First-principles data

Calculations on Sc$_{3}$Ir$_{2}$Sn (No. 123) with PBEsol yield an electronic DOS in a window of about ±0.2 eV centered on the Fermi energy of 0.433 states/eV per atom, a Voigt–Reuss–Hill shear modulus of 53.87 GPa, a Hill-averaged Young's modulus of 139.9 GPa, an elastic tensor component C$_{11}$ of 237.7 GPa, an elastic tensor component C$_{12}$ of 57.74 GPa and an elastic tensor component C$_{13}$ of 73.70 GPa.
With PBEsol, we obtain for a neutral Fe-on-Al antisite in MnFeAl2 (Fm-3m) (32-atom cell) (remark: doubtful) a total spin moment m$_{s}$ of the cell of 22.52 μB.
Calculations on Sc substituting for In (6-fold site) in In5Se8 (I-4m2) (1 in 10) with HSE06 (remark: doubtful: the average over energy may be far from the value at the Fermi level itself, and can even change the other way) yield an electronic DOS in a window of about ±0.4 eV centered on the Fermi energy of 0.607 states/eV per atom.
With BLYP, we obtain for a neutral Au interstitial in Mg3Au12In (P4/mmm) (32-atom cell) an electronic DOS in a window of about ±0.4 eV centered on the Fermi energy of 0.282 states/eV per atom.
With r2SCAN+D3(BJ), we obtain for RhTeBr (No. 11) a calculated band-gap energy of 0.37 eV.
With v2-sregTM, we obtain for a Ga dopant on a Ge site (GaGe) (site 1 of 8) in Y$_{4}$FeGe$_{8}$ (No. 25) (1 of 16 replaced) an electronic DOS in a window of about ±0.4 eV centered on the Fermi energy of 0.512 states/eV per atom, a spin polarisation of the electronic states near the Fermi level of -18.46 %, a total spin moment m$_{s}$ of the cell of 3.43 μB and a maximum site-projected spin moment of 1.628 μB.
Calculations on a (010)-oriented surface of ordered AlP$_{0.8}$Sb$_{0.2}$ (No. 8) (film thickness 7.9 Å) with HSE06 yield a mean NN distance of 2.362 Å, a film thickness (nucleus to nucleus) of 6.990 Å and a minimum interatomic distance of 2.311 Å.
Calculations on a (100)-oriented surface of Cs$_{2}$SnHg$_{2}$Te$_{4}$ (No. 12) (film thickness 8.1 Å) with HISS+SOC yield a calculated band-gap energy of 1.93 eV.
With PBEsol, we obtain for MgZn2Cd3SeSTe4 (Cm) an average electron effective mass of 0.09 m_0.
Calculations on Au$_{2}$GeO$_{3}$ (No. 9) with LDA (remark: doubtful: it relaxed to a cell whose proportions differ from the given one's by over 8%) yield an average volume per atom of 14.2 Å3/atom.
With r2SCAN, we obtain for U2Co2Sn (P4/mbm) (remark: doubtful) a calculated band-gap energy of 0.00 eV.
With PET-OMat-S (machine-learned potential), we obtain for Y2HfP3 (C2/m) an average volume per atom of 20.9 Å3/atom.
With r2SCAN+D3(BJ)-ATM, we obtain for a (010)-oriented surface of CaP$_{4}$ (No. 14) (film thickness 5.2 Å) an electron affinity of 4.60 eV.
With r2SCAN, we obtain for a neutral vacant O site (VO) in AgCuO$_{2}$ (No. 194) (32-atom supercell) an electronic DOS in a window of about ±0.4 eV centered on the Fermi energy of 0.224 states/eV per atom, a spin polarisation of the electronic states near the Fermi level of -24.31 %, a total spin moment m$_{s}$ of the cell of 13.97 μB and a maximum site-projected spin moment of 0.979 μB.
Calculations on a neutral Sn-on-Cu antisite (SnCu) in PdCuSn (No. 139) (30-atom supercell) with r2SCAN yield an average displacement of first-nearest-neighbor atoms away from the defect site of 0.093 Å and a largest host-atom relaxation distance of 0.155 Å.
With HSE06, we obtain for a neutral B-on-Al antisite (site 1 of 5) in Al5BN3As3 (P3m1) (48-atom cell) an electronic DOS in a window of about ±0.4 eV centered on the Fermi energy of 0.093 states/eV per atom.
Calculations on a (100) surface slab of Ta$_{3}$Mo (~9 Å thick ({110} of the parent cubic lattice), outermost Mo replaced by Cr) with HSE06 yield a work function Φ of 4.74 eV.
With GW (G0W0 from PBEsol), we obtain for a (110)-oriented surface of B$_{2}$CS (No. 122) (film thickness 5.8 Å) a calculated band-gap energy of 2.21 eV.
With PET-OMat-S (machine-learned potential), we obtain for U$_{2}$Ir$_{2}$Tl (No. 127) an average volume per atom of 21.1 Å3/atom.
With r2SCAN, we obtain for a neutral vacant In site (VIn) in Ba$_{2}$InTe$_{4}$ (No. 11) (28-atom supercell) an average displacement of first-nearest-neighbor atoms away from the defect site of 0.097 Å and a largest host-atom relaxation distance of 0.433 Å.
With r2SCAN, we obtain for W$_{2}$Co (No. 140) a cell parameter a of 5.944 Å, a length of lattice vector c of 4.745 Å, a density of 16.90 g cm⁻³, a mean NN distance of 2.477 Å and a minimum interatomic distance of 2.373 Å.
With BEEF-vdW, we obtain for a Sn dopant on an Al site (SnAl) (5-fold site) in La$_{2}$AuZn$_{4}$Al$_{3}$ (No. 115) (1 of 12 replaced) an electronic DOS in a window of about ±0.4 eV centered on the Fermi energy of 0.478 states/eV per atom.
Calculations on the (100) surface of RaPo3 (P4/mbm) (16.5 Å film) with r2SCAN yield an electron affinity of 4.01 eV.
With r2SCAN, we obtain for Cd substituting for Al in Mo5RuAgAl (Pmm2) (1 in 4) a cell parameter a of 4.945 Å, a b of 4.988 Å, a length of lattice vector c of 4.992 Å, a mean dopant–neighbour distance over the 12 closest atoms of 2.816 Å and a volume change per atom of 0.814 %.